First-principles data

BaN6Re2W (space group Amm2, No. 38) by r2SCAN -> resistivity at 300 K 142.2 μΩ cm
CuLiSb (space group P4/nmm, No. 129) by r2SCAN -> resistivity at 300 K 14.2 μΩ cm
Ni2Pm5 (space group C2/c, No. 15) by r2SCAN -> resistivity at 300 K 246.1 μΩ cm
AlGeSc (space group Cmcm, No. 63) by r2SCAN -> resistivity at 300 K 20.6 μΩ cm
InS3Y4 (space group Pm-3m, No. 221) by PBEsol -> resistivity at 300 K 24.6 μΩ cm
Ca4Ga3Zn (space group Pmm2, No. 25) by r2SCAN -> resistivity at 300 K 52.7 μΩ cm
HMoV2 (space group I-4m2, No. 119) by r2SCAN -> resistivity at 300 K 14.7 μΩ cm
Au3Ga5Sc2 (space group Cmc21, No. 36) by PBEsol -> resistivity at 300 K 34.6 μΩ cm
As2CsCuPt9Si (space group Amm2, No. 38) by PBEsol -> resistivity at 300 K 35.4 μΩ cm
Hf4Si3AsTe4 (space group P-42m) by r2SCAN (remark: relaxed again to a c axis 6% longer than its try's) -> resistivity at 300 K 17.8 μΩ cm
KNaO6TaW (space group R3m, No. 160) by r2SCAN -> resistivity at 300 K 22.9 μΩ cm
Sc2NS (space group R-3m) by r2SCAN -> resistivity at 300 K 25.7 μΩ cm
ScZr2N3 (space group P-3m1) by r2SCAN -> resistivity at 300 K 17.1 μΩ cm
zeta-C3V4 by PBEsol -> resistivity at 300 K 29.4 μΩ cm
BeNbTe (space group Cmcm, No. 63) by r2SCAN -> resistivity at 300 K 60.8 μΩ cm
OSc2 (space group C2/c, No. 15) by r2SCAN -> resistivity at 300 K 63.6 μΩ cm